| Compound | Symmetry | Method | Volume per atom [Å³/atom] |
|---|---|---|---|
| Ag2Te2O7 | Imma | SevenNet-0 (machine-learned potential) | 13.4 |
| tetragonal Al₅As₄P | I4̄ | DFT (PBEsol) | 22.4 |